With r2SCAN+rVV10, we obtain for PdCs₂H₂ (No. 139) a distance to the next valence band of 0.43 eV. Calculations on YLa₂Tl₃S₆ (No. 12) with r2SCAN+rVV10 yield a distance to the next valence band of 1.04 eV.